{"compound": "otherwise H-covered Si(001)-2×1", "system": "reaction SiCl4(g) → SiCl3* + Cl* (dissociative adsorption; SiCl3 goes to the Ge atom and Cl to the Si atom) at neighbouring atoms of two dimers in one row (bare Si and bare Ge), 2.36 nm² cell", "method": "transition-state theory on r²SCAN+rVV10", "remark": "this method missed its lab check on barriers", "log10 r (r in s⁻¹ per free site), from the gas phase at 1 Torr and 400 °C": 0.8, "log10 r (r in s⁻¹ per free site), from the gas phase at 1 Torr and 600 °C": 1.1, "log10 r (r in s⁻¹ per free site), from the gas phase at 1 Torr and 800 °C": 1.3, "log10 r (r in s⁻¹ per free site), from the gas phase at 1 Torr and 1000 °C": 1.5, "log10[k(400 °C)/s⁻¹], starting from the adsorbed state": 9.4, "log10[k(600 °C)/s⁻¹], starting from the adsorbed state": 10.1}
{"compound": "amorphous InGaZnO4 of low density (5.53 g/cm³)", "system": "O atom (bonded to 2 Ga and 1 Zn; 3.96 Å from the defect) at interstitial H (charge -1; as H on metal; nearest metals Zn at 1.6 Å, In at 2.0 Å, Zn at 3.2 Å, Zn at 3.3 Å and In at 3.7 Å)", "method": "LAK on r²SCAN geometries", "remark": "such values missed their lab check; a learned potential made the glass; usually not the lowest form at this charge", "¹⁷O QCC (C_Q) [MHz]": 3.71}
{"compound": "T-phase (P42/nmc) ZrO₂ (112) film with 8 layers of metal ions and vacuum on both sides", "system": "indexed on a 3.6 × 3.6 × 5.2 Å cell, with 1 × (O replaced by 2 Cl) on each face per 37 Å² cell", "method": "one-shot HSE06 on r²SCAN+rVV10 orbitals and geometries", "remark": "not checked against measurements; it may have no barrier to the lower form; only metastable", "surface energy (mean of both faces, relative to the crystal and free HCl and H2O at 0 K) [J/m^2]": 0.43, "E − E_ref (ref.: bulk monoclinic P21/c with isolated HCl and H₂O at 0 K) [meV per cation]": 221.3, "reaction energy relative to the bare film per O replaced by 2 Cl, consuming HCl and releasing H₂O (negative if favorable) [eV]": -2.708, "change in ionization potential relative to the bare film (from the bulk VBM, averaged over both surfaces) [eV]": 2.91}
{"compound": "surface-hydroxylated m-HfO₂(1̄11) (2.3 OH_t and 2.3 OH_br per nm²)", "system": "C atom (in C3H9Si; bonded to 3 H and Si; one of 3 alike) of reacted SiMe3Cl (split into C3H9Si (on O) and Cl (on Hf)), coverage 0.76 per nm²", "method": "PBEsol ΔSCF on r²SCAN+rVV10 geometries", "remark": "its lab check passed, but had no case like this; other products may be lower", "carbon 1s ionisation energy referred to the adsorbate-free surface's vacuum level after calibration against a single measured line [eV]": 289.31}
{"compound": "Nb₂N", "space_group": "P3̄1m", "system": "one H atom captured by the N monovacancy, the lowest of the inequivalent N sites, H next to 6 Nb", "method": "DFT (r2SCAN)", "Bader charge on H [e]": -0.68, "H Bader volume [Å³]": 4.8}
{"compound": "adsorbate-free Si(001)-(2×1) strained biaxially by −3.0% in the surface plane", "system": "reaction Bi (second layer) + Si (top layer) → Bi (top layer) + Si (second layer) (direct exchange between the top two layers; the two bonded atoms swap places directly, with no adatom or vacancy to help), 2.22 nm² cell", "method": "HSE06-D3(BJ)//r²SCAN+rVV10", "remark": "not checked against measurements; its electronic state is in doubt", "activation barrier from an intermediate [eV]": 0.64, "reverse barrier height E_b,rev [eV]": 2.04}
{"compound": "Y₃Ir", "space_group": "Pnma", "system": "r2SCAN structure, axes c < a < b", "method": "PBEsol + Boltzmann transport with a constant mean free path", "remark": "not checked against measurements", "Δρ_⊥/ρ_0 (orbital, averaged over three axes, Bλ = 100 T·nm) [%]": 4.7, "Δρ_⊥/ρ_0 (orbital, averaged over three axes, Bλ = 1000 T·nm) [%]": 100, "ordinary (orbital) longitudinal magnetoresistance averaged over three axes at a field–mean-free-path product of 100 T nm [%]": 2.0, "ordinary (orbital) longitudinal magnetoresistance averaged over three axes at a field–mean-free-path product of 1000 T nm [%]": 30}
{"compound": "interstitial O in amorphous In-Ga-Zn-O with an In:Ga:Zn atomic ratio of 1:3:2", "system": "at a site where it rests at charge 0 as a peroxide ion, with O bonded to Zn at 2.06 Å, In at 2.16 Å, Zn at 2.17 Å, and O bonded to Zn at 1.94 Å, Zn at 1.99 Å", "method": "DFT (r2SCAN)", "remark": "a learned potential made the glass; not checked against measurements, and a related check on crystals missed; the RPA puts such levels lower in energy; one site in one model", "(−2/0) thermodynamic transition level below the conduction band edge [eV]": 1.10}
{"compound": "bare W(110)", "system": "ordered monolayer of the carboxylic acid C13H10O2 (R-COOH → RCOO* + ½ H2, R = biphenyl-4-yl), 4.72 molecules per nm², 2 per cell", "method": "rev-vdW-DF2", "mean number of adsorbate–substrate bonds [per molecule]": 2, "mean d(O_mol–W_surf) [Å]": 2.09}
{"compound": "N in place of O at the 180° domain wall on (010) in polar orthorhombic (Pca21) HfO2", "system": "with the tetragonal pattern reversed and the polar layers in register, which is locally Pbca, at +1% biaxial strain across the polar axis, charge -1, defect at (0.25, 0.25, 0.25) of the non-polar parent's cell, 4-fold O site, one defect per 53 Å² of wall, wall moving with oxygen crossing the cation plane", "method": "r²SCAN+rVV10", "remark": "not checked against measurements; uncorrected for its images' field, which can attract the wall", "E_b (wall step through the defect, easier direction) [eV]": 0.885, "barrier to the wall stepping through the defect in the less favorable direction [eV]": 0.891, "ΔE_barrier for the DW to pass the defect, overall, easier direction [eV]": 0.953, "overall barrier to wall passage through the defect, higher-barrier direction [eV]": 0.964}
{"compound": "perovskite BaTiO3 with 1 Ti for Ba and 1 Ba vacancy in 8 formula units", "system": "lowest arrangement found, stress-free, space group Pm, pseudocubic axes a ≤ b ≤ c", "method": "DFT-LDA", "remark": "not checked against measurements; includes local shifts around the defects", "average polar shift of Ti in the a direction [Å]": 0.000, "average polar displacement of Ti along b [Å]": 0.062, "polar displacement parallel to c averaged over titanium sites [Å]": 0.382}
{"compound": "T-phase (P42/nmc) HfO₂ (101) film with 6 layers of metal ions and vacuum on both sides", "system": "indexed on a 3.6 × 3.6 × 5.2 Å cell, bare, doped with 1 La for Hf and 1 interstitial H per 45 Å² cell, dopants in the second cation layer", "method": "LDA on r²SCAN+rVV10 geometries", "remark": "the same calculation in r2SCAN+rVV10 missed its lab check; the doped film is only metastable; the doped film is only metastable with the dopants in the middle", "E_seg(La) relative to mid-slab sites (negative if the segregated site is preferred) [eV per La]": -0.844}
{"compound": "w-ZnO", "system": "(0001) film at +3% biaxial strain", "method": "DFT-LDA", "remark": "the same calculation in r2SCAN+rVV10 missed its lab check", "in-plane optical dielectric constant (perpendicular to c)": 5.14, "ε∞ (E ∥ c)": 5.05}
{"compound": "reaction NH* → H* + N* on Mo/Si-terminated tetragonal MoSi2(110)", "method": "rev-vdW-DF2", "remark": "not checked against measurements", "ΔE_rxn (species adsorbed separately) [eV]": 0.14}
{"compound": "(0001) surface of β-Si₃N₄ terminated by NH₂ (6.0 nm⁻²) and NH (6.0 nm⁻²)", "system": "etch step (*N)2TiF2 + H2O(g) → (*N)TiF2(OH) + *NH (H2O breaking the Ti-N back bond; once the site has reacted with 1 HF; Ti in place of the reacting Si atom; the site also has a dative bond to *NH2), 1.50 nm² cell", "method": "HSE06-D3(BJ)//r²SCAN+rVV10", "remark": "r2SCAN+rVV10 missed its lab check on barriers", "barrier height ΔE‡ above the adsorbed pre-reaction complex [eV]": 0.65, "E_TS (relative to separated reactants) [eV]": 0.16, "back-reaction barrier [eV]": 0.27}
{"compound": "dissociation of CHCCH* into CHCC* and H* on N-terminated ε-TaN(101̄1)", "method": "RPBE//rev-vdW-DF2", "forward activation barrier from the adsorbed reactant [eV]": 0.87}
{"compound": "wurtzite AlN with Y on 8.33% of the cation sites, with the dopants confined to every second basal plane", "system": "stress-free, Al44Y4N48 cell, single domain", "method": "DFT (r2SCAN)", "remark": "not checked against measurements", "elastic constant C11 [GPa]": 357, "elastic constant C12 [GPa]": 138, "elastic constant C13 [GPa]": 110, "elastic constant C33 [GPa]": 341, "elastic constant C44 [GPa]": 107}
{"compound": "Al atom at the [12̄10]-axis symmetric tilt grain boundary on the (101̄3) plane of hcp Ru", "system": "substituting on the most open Ru site, one solute atom per 0.67 nm²", "method": "DFT (r2SCAN)", "remark": "this method missed its lab check", "segregation energy relative to a substitutional site in bulk Ru (negative = favorable segregation) [eV]": -0.34}
{"compound": "Si", "space_group": "Fd3̄m", "system": "Au dopant on the Si lattice site at the Shockley partial with 90° between its line and Burgers vector, Burgers vector 1/6⟨112⟩, line along ⟨110⟩, glide plane (111), core structure: glide set, with the double-period reconstruction, one defect per 15.4 Å of line", "method": "HSE06 on r²SCAN geometries", "remark": "the same calculation in r2SCAN missed its lab check; may be wrong, to judge by measurements", "binding energy to the dislocation (positive = attractive) for a mid-gap Fermi level, charge state -1 at the core and 0 in the bulk [eV]": 1.46}
{"compound": "gas-phase reaction Ti(OMe)4(NH3) → Ti(OMe)4 + NH3", "method": "a collision-limit estimate on r²SCAN-D4//PBE0-D3(BJ)", "remark": "not checked against measurements", "upper limit of log10 k∞ (k∞ in s⁻¹) at 200 °C": 12.3, "upper limit of log10 k∞ (k∞ in s⁻¹) at 300 °C": 13.1}
{"compound": "sigma-5 (310)[001] symmetric tilt grain boundary in fcc Cu with Si impurity", "system": "one solute atom per 0.81 nm²", "method": "DFT (r2SCAN)", "remark": "not checked against measurements", "E(solute at its most stable site on either fracture surface) − E(solute on a substitutional site in bulk Cu) [eV]": -0.47}
{"compound": "the aqueous cleavage of the Ge-H bond of GeH(SiH3)F-H (a cluster model of SiGe) by OH⁻", "system": "3 further explicit waters, etchant at 1 mol/L, associative path", "method": "DLPNO-CCSD(T)/CBS//B3LYP-D4 plus ωB97M-V/SMD solvation", "remark": "this method missed its lab check", "Gibbs free energy of the reactant complex relative to the separated reactants at 25 °C [kJ/mol]": 32.1, "Gibbs energy change from the separated reactants to the first intermediate (adduct) at 25 °C [kJ/mol]": -1.8, "ΔG(IM2) relative to isolated reactants (bond cleaved, new group on central atom, T = 25 °C) [kJ/mol]": 96.9, "relative Gibbs energy of the post-reaction complex (25 °C, separated reactants as zero) [kJ/mol]": -14.4}
{"compound": "β-Ga2O3", "space_group": "C2/m", "system": "Co on Ga's site, charge +1, spin 1/2, on the Ga site with 6 O at a mean 2.00 Å, about Cs symmetry, nucleus: Ga with 4 O at 1.82 to 1.90 Å, 3.3 Å from the atom with the most spin", "method": "hybrid DFT (HSE06)", "⁶⁹Ga quadrupolar coupling constant C_Q [MHz]": 18.3, "asymmetry parameter of the electric-field-gradient (EFG) tensor": 0.41, "net spin within the atom's Voronoi cell [electrons]": 0.002, "site-projected net spin of s character (PAW sphere) [electrons]": 0.001, "p-orbital spin population in the atom's PAW sphere [electrons]": 0.002}
{"compound": "the aqueous cleavage of the Si-Si bond of SiH(SiH3)2-SiH3 (a cluster model of silicon) by HF2⁻", "system": "3 further explicit waters, etchant at 1 mol/L, associative path", "method": "ωB97M-V/SMD//B3LYP-D4", "remark": "this method missed its lab check", "Gibbs free energy of the reactant complex relative to the separated reactants at 25 °C [kJ/mol]": 31.0, "Gibbs energy change at 25 °C on going from the separated reactants to transition state 1 (Si-F formation accompanied by 2 H transfers) [kJ/mol]": 71.8, "ΔG_IM relative to the sum of the isolated reactants (adduct intermediate, T = 25 °C) [kJ/mol]": 66.5, "ΔG‡ measured from the separated reactants at 25 °C (TS2: Si–Si scission and H transfer) [kJ/mol]": 108.5, "relative Gibbs energy of the post-reaction complex (25 °C, separated reactants as zero) [kJ/mol]": -53.9}